Relaxed structures from a DFT study of Zn on Ga's site at the Ga core of the 90° Shockley partial in GaSb (F-43m)

They can include metastable forms and reference structures, such as a clean host or a free molecule. Learned potentials proposed many of the starting structures, and made any amorphous part.

The defect in the dipole's cell (Ga287Sb288Zn, charge +1), relaxed in r2SCAN:
576
Lattice="21.2393 -21.3152 0.0118 23.7565 21.3152 -0.032 0 0 17.3492" pbc="T T T"
Ga 19.485 -13.748 0.007
Sb 11.882 -11.102 0.015
Sb 19.445 -11.086 0.007
Ga 21.954 -10.205 0.004
Sb 29.427 -7.562 -0.003
Sb 21.983 -7.545 0.009
Ga 24.49 -6.656 0.004
Ga 31.918 -6.698 0.019
Ga 9.303 -6.648 0.011
Ga 16.978 -6.642 0
Sb 9.222 -3.984 0.015
Sb 24.606 -3.996 0.006
Sb 31.964 -4.049 0.017
Ga 4.16 -3.107 0.005
Ga 19.646 -3.104 0.003
Ga 27.116 -3.097 -0.003
Sb 19.982 -0.455 -0.003
Sb 3.837 -0.443 0.035
Sb 8.31 3.139 -0.009
Sb 22.849 3.102 0.002
Sb 38.354 3.064 -0.001
Sb 15.532 3.249 0.02
Ga 25.374 4.008 -0.001
Ga 40.85 4.02 -0.019
Ga 18.008 4.065 0.02
Sb 33.097 6.599 0.02
Sb 18.075 6.697 0.015
Sb 25.497 6.665 -0.001
Ga 28.019 7.541 0.001
Ga 35.628 7.518 -0.011
Ga 13.148 7.584 -0.007
Ga 20.558 7.571 0.004
Sb 13.132 10.205 -0.007
Sb 20.58 10.217 0.004
Sb 28.061 10.205 -0.005
Ga 15.617 11.061 0.032
Ga 23.066 11.112 -0.007
Ga 30.578 11.084 0.007
Sb 23.028 13.768 -0.014
Sb 30.554 13.754 -0.01
Ga 18.058 14.58 -0.015
Ga 25.521 14.657 -0.018
Ga 20.405 18.185 -0.023
Ga 8.679 0.483 0.091
Ga 33.072 3.906 0.067
Sb 15.586 13.694 0.071
Ga 34.465 -3.259 0.188
Ga 14.934 0.694 0.377
Sb 34.983 -0.68 0.692
Ga 12.685 0.665 1.466
Sb 37.624 -0.654 1.91
Sb 13.248 -3.889 2.034
Ga 13.18 -6.572 2.106
Sb 31.096 -0.498 2.123
Ga 26.267 0.459 2.094
Ga 42.531 0.475 2.114
Sb 11.894 3.168 2.063
Ga 7.036 4.064 2.123
Sb 36.886 6.566 2.15
Ga 9.416 7.619 2.118
Sb 21.658 17.292 2.142
Ga 24.127 18.197 2.134
Sb 23.803 20.858 2.117
Sb 18.396 -18.191 2.166
Ga 20.886 -17.292 2.168
Sb 20.757 -14.64 2.168
Sb 28.197 -14.614 2.151
Ga 15.658 -13.795 2.173
Ga 23.249 -13.754 2.164
Sb 15.651 -11.106 2.167
Sb 23.203 -11.1 2.167
Sb 30.626 -11.076 2.155
Ga 33.129 -10.273 2.168
Ga 10.623 -10.175 2.189
Ga 18.175 -10.206 2.177
Ga 25.692 -10.203 2.169
Sb 25.714 -7.552 2.171
Sb 33.114 -7.65 2.17
Sb 10.638 -7.478 2.175
Sb 18.208 -7.532 2.186
Ga 20.737 -6.656 2.179
Ga 28.207 -6.671 2.163
Sb 5.46 -3.974 2.185
Sb 20.858 -3.993 2.186
Sb 28.298 -4.016 2.166
Ga 38.004 -3.268 2.165
Ga 30.793 -3.155 2.189
Ga 23.386 -3.094 2.171
Ga 7.966 -3.03 2.214
Ga 15.87 -3.046 2.153
Sb 23.713 -0.445 2.152
Ga 18.909 0.449 2.215
Ga 5.091 0.462 2.22
Sb 4.605 3.103 2.157
Sb 19.158 3.105 2.187
Sb 26.632 3.104 2.154
Ga 36.936 3.858 2.161
Ga 21.652 4.003 2.178
Ga 29.204 3.963 2.16
Ga 14.304 4.162 2.153
Sb 29.294 6.638 2.161
Sb 21.768 6.659 2.172
Sb 14.363 6.77 2.183
Ga 31.839 7.497 2.202
Ga 16.857 7.572 2.184
Ga 24.264 7.562 2.169
Sb 16.861 10.202 2.194
Sb 24.306 10.221 2.165
Sb 31.868 10.192 2.174
Ga 19.337 11.094 2.173
Ga 26.81 11.112 2.162
Sb 19.295 13.739 2.168
Sb 26.788 13.776 2.155
Ga 21.769 14.64 2.156
Ga 29.296 14.674 2.16
Ga 35.589 -6.807 2.28
Sb 16.42 -0.428 2.255
Sb 34.288 3.007 2.289
Sb 35.559 -4.178 2.378
Sb 7.676 -0.361 2.375
Ga 33.544 0.444 2.61
Sb 12.716 -0.394 3.944
Ga 12.087 -2.987 4.24
Sb 41.235 -0.462 4.22
Ga 29.861 0.446 4.243
Ga 38.658 0.453 4.188
Ga 10.678 4.13 4.241
Sb 22.131 -18.202 4.337
Ga 24.604 -17.299 4.335
Sb 24.483 -14.652 4.335
Sb 16.973 -14.65 4.335
Ga 19.485 -13.758 4.335
Ga 26.959 -13.76 4.331
Sb 11.884 -11.117 4.349
Sb 19.448 -11.097 4.339
Sb 26.907 -11.116 4.335
Ga 14.396 -10.17 4.331
Ga 21.956 -10.213 4.337
Ga 29.384 -10.237 4.328
Sb 21.986 -7.554 4.341
Sb 29.378 -7.609 4.335
Sb 14.415 -7.478 4.312
Ga 31.879 -6.843 4.338
Ga 24.489 -6.657 4.338
Ga 9.389 -6.509 4.348
Sb 31.878 -4.228 4.333
Sb 24.602 -4.001 4.336
Sb 9.417 -3.795 4.345
Ga 4.11 -3.121 4.335
Ga 27.107 -3.108 4.331
Sb 3.752 -0.461 4.31
Sb 27.369 -0.454 4.308
Ga 1.246 0.462 4.303
Sb 15.449 3.104 4.293
Sb 22.872 3.104 4.341
Sb 38.324 3.096 4.312
Sb 8.217 3.234 4.316
Ga 17.933 3.99 4.346
Ga 25.396 4.005 4.328
Ga 40.848 4.006 4.296
Sb 18.041 6.643 4.349
Sb 25.516 6.669 4.33
Sb 10.661 6.754 4.262
Ga 20.529 7.535 4.339
Ga 35.629 7.499 4.33
Ga 13.135 7.613 4.345
Ga 28.039 7.557 4.325
Sb 13.122 10.233 4.347
Sb 20.563 10.186 4.335
Sb 28.088 10.23 4.324
Ga 23.047 11.092 4.333
Ga 30.611 11.135 4.331
Sb 23.011 13.748 4.326
Sb 30.622 13.825 4.319
Ga 18.056 14.6 4.345
Ga 25.5 14.638 4.319
Sb 25.384 17.294 4.306
Ga 20.412 18.201 4.304
Ga 16.959 -6.611 4.357
Sb 39.219 -4.068 4.357
Sb 17.049 -3.939 4.374
Ga 19.622 -3.087 4.358
Sb 19.991 -0.441 4.435
Ga 15.194 0.432 4.422
Ga 22.539 0.454 4.367
Sb 30.431 3.06 4.357
Sb 33.092 6.587 4.402
Ga 15.624 11.04 4.37
Sb 15.605 13.665 4.409
Ga 34.287 -3.284 4.543
Ga 33.055 3.892 4.464
Ga 8.811 0.666 4.638
Sb 33.796 -0.692 5.067
Ga 11.075 0.656 5.694
Sb 31.144 -0.669 6.263
Sb 37.671 -0.503 6.424
Ga 42.481 0.458 6.4
Sb 11.826 3.144 6.378
Ga 9.427 7.591 6.443
Sb 23.782 20.862 6.427
Sb 18.363 -18.203 6.503
Ga 20.86 -17.303 6.504
Sb 20.74 -14.648 6.509
Sb 28.191 -14.606 6.513
Ga 23.235 -13.763 6.506
Ga 15.708 -13.746 6.507
Sb 15.677 -11.076 6.496
Sb 23.189 -11.108 6.511
Sb 30.631 -11.091 6.49
Ga 10.624 -10.181 6.515
Ga 18.197 -10.196 6.508
Ga 25.679 -10.218 6.503
Ga 33.119 -10.243 6.525
Sb 25.695 -7.569 6.51
Sb 33.109 -7.619 6.533
Sb 10.636 -7.485 6.51
Sb 18.229 -7.533 6.509
Ga 20.753 -6.657 6.511
Ga 28.187 -6.707 6.508
Ga 13.17 -6.563 6.498
Sb 28.248 -4.065 6.509
Sb 5.424 -4.014 6.49
Sb 20.873 -3.999 6.514
Sb 13.219 -3.871 6.495
Ga 30.738 -3.269 6.482
Ga 37.964 -3.167 6.506
Ga 7.916 -3.06 6.48
Ga 23.4 -3.101 6.51
Sb 23.735 -0.452 6.533
Sb 7.326 -0.441 6.527
Ga 4.85 0.457 6.511
Ga 26.247 0.476 6.503
Sb 4.595 3.116 6.493
Sb 19.131 3.092 6.517
Sb 26.614 3.118 6.509
Ga 14.313 4.009 6.473
Ga 21.641 3.988 6.506
Ga 29.165 4.001 6.498
Ga 37.044 3.986 6.52
Ga 7.036 4.077 6.5
Sb 21.759 6.648 6.506
Sb 14.334 6.658 6.49
Sb 29.279 6.664 6.504
Sb 36.954 6.653 6.496
Ga 16.821 7.529 6.516
Ga 24.261 7.544 6.499
Ga 31.817 7.536 6.537
Sb 16.844 10.17 6.536
Sb 24.3 10.203 6.498
Sb 31.86 10.216 6.508
Ga 19.326 11.058 6.504
Ga 26.805 11.089 6.493
Sb 19.297 13.703 6.499
Sb 26.772 13.751 6.484
Ga 21.76 14.639 6.491
Ga 29.277 14.64 6.479
Sb 21.651 17.297 6.48
Ga 24.12 18.201 6.472
Ga 35.597 -6.798 6.582
Sb 35.568 -4.168 6.648
Ga 15.814 -3.012 6.567
Ga 18.69 0.452 6.599
Sb 34.523 3.061 6.632
Sb 16.095 -0.355 6.762
Ga 35.242 0.49 6.94
Sb 11.056 -0.419 8.19
Ga 30.13 0.449 8.546
Ga 38.906 0.435 8.546
Ga 10.689 4.113 8.548
Sb 14.442 -7.517 8.647
Ga 11.71 -3.014 8.561
Sb 27.543 -0.457 8.602
Sb 41.39 -0.467 8.615
Ga 8.591 0.457 8.636
Sb 8.276 3.122 8.633
Sb 30.471 3.09 8.637
Sb 10.65 6.732 8.609
Sb 25.395 17.301 8.642
Sb 22.121 -18.205 8.674
Ga 24.595 -17.301 8.666
Sb 16.977 -14.639 8.681
Sb 24.488 -14.648 8.674
Ga 19.485 -13.748 8.683
Ga 26.955 -13.717 8.669
Sb 11.883 -11.105 8.688
Sb 19.445 -11.087 8.684
Sb 26.922 -11.077 8.675
Ga 14.405 -10.196 8.669
Ga 21.954 -10.205 8.681
Ga 29.414 -10.209 8.663
Sb 29.427 -7.564 8.676
Sb 21.983 -7.545 8.687
Ga 24.49 -6.656 8.682
Ga 31.917 -6.698 8.694
Ga 9.302 -6.646 8.675
Ga 16.98 -6.646 8.683
Sb 39.208 -4.1 8.651
Sb 9.213 -3.981 8.658
Sb 17.096 -3.984 8.688
Sb 24.606 -3.996 8.684
Sb 31.965 -4.048 8.692
Ga 4.132 -3.124 8.667
Ga 19.647 -3.107 8.689
Ga 27.116 -3.097 8.675
Sb 3.716 -0.47 8.692
Sb 19.98 -0.458 8.715
Ga 1.19 0.45 8.671
Ga 22.502 0.455 8.681
Sb 22.848 3.1 8.683
Sb 38.354 3.061 8.674
Sb 15.523 3.231 8.684
Ga 33.074 3.906 8.741
Ga 25.374 4.006 8.677
Ga 40.85 4.018 8.657
Ga 18.001 4.055 8.683
Sb 33.098 6.598 8.694
Sb 18.066 6.688 8.686
Sb 25.497 6.662 8.675
Ga 28.019 7.539 8.675
Ga 35.629 7.515 8.663
Ga 13.138 7.566 8.65
Ga 20.55 7.563 8.675
Sb 13.127 10.191 8.66
Sb 20.572 10.209 8.678
Sb 28.06 10.202 8.668
Ga 15.612 11.052 8.703
Ga 23.058 11.102 8.665
Ga 30.578 11.082 8.679
Sb 15.583 13.687 8.743
Sb 23.016 13.757 8.66
Sb 30.551 13.751 8.657
Ga 18.055 14.576 8.659
Ga 25.507 14.643 8.653
Ga 20.403 18.183 8.652
Ga 34.466 -3.259 8.862
Ga 14.955 0.67 9.018
Sb 34.988 -0.68 9.366
Ga 12.646 0.691 9.97
Sb 37.627 -0.656 10.587
Sb 13.209 -3.854 10.7
Sb 11.909 3.18 10.671
Sb 18.392 -18.193 10.846
Ga 20.881 -17.292 10.846
Sb 20.755 -14.64 10.846
Sb 28.195 -14.619 10.823
Ga 23.246 -13.753 10.842
Sb 15.652 -11.108 10.845
Sb 23.202 -11.099 10.845
Sb 30.631 -11.102 10.827
Ga 33.128 -10.281 10.836
Ga 25.692 -10.204 10.847
Sb 33.113 -7.657 10.842
Sb 25.715 -7.553 10.848
Sb 10.635 -7.482 10.84
Ga 28.208 -6.672 10.84
Ga 13.168 -6.548 10.776
Sb 5.423 -4.011 10.849
Sb 28.3 -4.017 10.841
Ga 38.004 -3.271 10.84
Ga 23.386 -3.096 10.85
Ga 15.836 -3.046 10.832
Sb 7.512 -0.472 10.844
Sb 31.1 -0.499 10.797
Sb 23.718 -0.446 10.839
Ga 4.951 0.456 10.845
Ga 26.27 0.459 10.775
Ga 42.515 0.471 10.806
Sb 4.6 3.108 10.826
Sb 26.633 3.104 10.832
Ga 36.936 3.857 10.837
Ga 29.204 3.963 10.836
Ga 7.04 4.058 10.768
Ga 14.318 4.171 10.817
Sb 29.293 6.637 10.835
Sb 36.886 6.565 10.825
Sb 21.758 6.652 10.846
Sb 14.359 6.775 10.846
Ga 9.427 7.585 10.783
Ga 24.256 7.554 10.842
Sb 24.297 10.212 10.838
Sb 31.867 10.19 10.846
Ga 19.334 11.091 10.847
Ga 26.801 11.097 10.835
Sb 19.291 13.736 10.843
Sb 26.772 13.758 10.826
Ga 21.765 14.636 10.832
Ga 29.279 14.642 10.828
Sb 21.653 17.288 10.819
Ga 24.121 18.192 10.812
Sb 23.781 20.852 10.819
Ga 15.658 -13.797 10.85
Ga 10.622 -10.179 10.859
Ga 18.175 -10.208 10.855
Sb 18.209 -7.535 10.867
Ga 20.738 -6.658 10.858
Sb 20.858 -3.995 10.869
Ga 30.795 -3.155 10.864
Ga 7.94 -3.133 10.871
Ga 18.845 0.452 10.914
Sb 19.136 3.102 10.861
Ga 21.638 3.997 10.854
Ga 31.839 7.495 10.876
Ga 16.855 7.571 10.856
Sb 16.858 10.201 10.866
Ga 35.588 -6.811 10.952
Sb 16.33 -0.423 10.979
Sb 34.289 3.008 10.964
Sb 35.559 -4.181 11.051
Ga 33.547 0.443 11.283
Sb 12.367 -0.309 12.54
Ga 12.039 -2.942 12.906
Sb 41.229 -0.465 12.91
Ga 29.868 0.446 12.917
Ga 38.653 0.452 12.87
Ga 10.79 4.074 12.908
Sb 10.664 6.712 12.937
Sb 22.136 -18.203 13.013
Ga 24.609 -17.299 13.011
Sb 16.972 -14.651 13.012
Sb 24.486 -14.653 13.012
Ga 19.483 -13.76 13.013
Ga 26.963 -13.767 13.008
Sb 11.882 -11.114 13.023
Sb 19.448 -11.1 13.015
Sb 26.911 -11.122 13.01
Ga 29.391 -10.25 12.998
Ga 14.392 -10.162 13.002
Ga 21.956 -10.215 13.014
Sb 21.988 -7.557 13.017
Sb 29.381 -7.619 13.008
Sb 14.407 -7.467 12.979
Ga 31.881 -6.847 13.011
Ga 24.49 -6.659 13.013
Ga 16.953 -6.606 13.033
Ga 9.376 -6.545 13.014
Sb 31.879 -4.232 13.007
Sb 39.217 -4.071 13.034
Sb 24.606 -4.003 13.011
Sb 17.032 -3.933 13.049
Sb 9.405 -3.838 13.002
Ga 4.115 -3.137 13.013
Ga 19.608 -3.085 13.032
Ga 27.11 -3.108 13.006
Sb 3.762 -0.475 13.007
Sb 27.379 -0.455 12.982
Ga 1.25 0.461 12.994
Ga 22.52 0.453 13.042
Ga 8.281 0.678 13.048
Sb 15.412 3.11 12.977
Sb 22.862 3.102 13.016
Sb 30.433 3.06 13.032
Sb 38.322 3.095 12.989
Sb 8.271 3.277 12.982
Ga 17.912 3.982 13.023
Ga 25.389 4.002 13.003
Ga 40.846 4.005 12.974
Sb 18.032 6.64 13.024
Sb 25.511 6.665 13.004
Ga 20.523 7.53 13.012
Ga 35.629 7.501 13.005
Ga 13.133 7.606 13.016
Ga 28.034 7.551 13
Sb 13.117 10.228 13.018
Sb 20.56 10.183 13.01
Sb 28.082 10.223 12.998
Ga 15.621 11.035 13.044
Ga 23.045 11.088 13.008
Ga 30.605 11.122 13.006
Sb 23.01 13.745 13.001
Sb 30.609 13.809 12.991
Ga 18.054 14.598 13.021
Ga 25.5 14.633 12.994
Sb 25.384 17.29 12.983
Ga 20.41 18.2 12.983
Sb 19.962 -0.438 13.115
Ga 14.96 0.447 13.081
Ga 33.056 3.893 13.139
Sb 33.091 6.588 13.077
Sb 15.603 13.662 13.083
Ga 34.288 -3.287 13.217
Sb 33.798 -0.694 13.741
Zn 11.731 0.697 14.839
Sb 31.147 -0.671 14.937
Sb 37.665 -0.504 15.102
Ga 42.492 0.459 15.083
Sb 11.891 3.246 15.129
Ga 9.444 7.577 15.124
Sb 23.802 20.866 15.122
Sb 18.367 -18.202 15.179
Ga 20.864 -17.305 15.18
Sb 20.743 -14.65 15.185
Sb 28.206 -14.615 15.187
Ga 23.238 -13.766 15.184
Ga 15.705 -13.743 15.18
Sb 15.674 -11.073 15.166
Sb 23.192 -11.111 15.185
Sb 30.637 -11.102 15.162
Ga 10.622 -10.181 15.191
Ga 18.195 -10.196 15.181
Ga 25.681 -10.22 15.176
Ga 33.122 -10.245 15.201
Sb 25.697 -7.572 15.183
Sb 33.11 -7.621 15.208
Sb 10.631 -7.485 15.187
Sb 18.227 -7.534 15.18
Ga 20.752 -6.657 15.183
Ga 28.189 -6.71 15.178
Ga 13.161 -6.551 15.163
Sb 28.25 -4.067 15.181
Sb 5.437 -4.011 15.173
Sb 20.872 -4 15.181
Sb 13.192 -3.856 15.155
Ga 30.74 -3.271 15.155
Ga 37.962 -3.168 15.181
Ga 7.955 -3.122 15.152
Ga 23.399 -3.101 15.181
Ga 15.785 -2.995 15.236
Sb 23.741 -0.454 15.195
Ga 4.951 0.461 15.162
Ga 26.251 0.476 15.171
Sb 4.617 3.113 15.162
Sb 19.116 3.094 15.194
Sb 26.613 3.118 15.181
Ga 21.63 3.988 15.179
Ga 29.165 4.001 15.171
Ga 37.042 3.988 15.196
Ga 7.06 4.063 15.207
Ga 14.359 4.096 15.169
Sb 21.755 6.649 15.181
Sb 14.361 6.721 15.173
Sb 29.278 6.663 15.179
Sb 36.952 6.655 15.171
Ga 24.259 7.545 15.173
Ga 31.816 7.536 15.213
Ga 16.847 7.562 15.195
Sb 16.857 10.194 15.213
Sb 24.301 10.206 15.173
Sb 31.858 10.215 15.185
Ga 19.339 11.074 15.179
Ga 26.807 11.091 15.168
Sb 19.305 13.715 15.174
Sb 26.778 13.755 15.16
Ga 21.768 14.647 15.167
Ga 29.286 14.639 15.158
Sb 21.66 17.304 15.156
Ga 24.131 18.205 15.152
Ga 35.597 -6.799 15.257
Sb 35.567 -4.17 15.323
Sb 7.496 -0.463 15.259
Ga 18.622 0.458 15.259
Sb 34.522 3.062 15.307
Sb 15.992 -0.328 15.409
Ga 35.238 0.49 15.616
Sb 11.125 -0.471 17.062
Ga 30.13 0.449 17.219
Ga 38.903 0.438 17.219
Sb 22.134 -18.206 17.344
Ga 24.609 -17.309 17.348
Sb 24.497 -14.653 17.346
Ga 26.963 -13.721 17.346
Sb 26.925 -11.079 17.345
Ga 14.404 -10.194 17.338
Ga 29.415 -10.207 17.33
Sb 14.44 -7.515 17.31
Sb 39.209 -4.096 17.326
Sb 17.094 -3.979 17.342
Ga 11.732 -3.064 17.277
Sb 27.543 -0.457 17.273
Sb 41.387 -0.466 17.287
Ga 1.271 0.455 17.338
Ga 22.503 0.457 17.332
Sb 30.47 3.09 17.311
Ga 10.719 4.15 17.291
Sb 10.658 6.761 17.311
Sb 25.419 17.316 17.319
Sb 16.976 -14.637 17.353
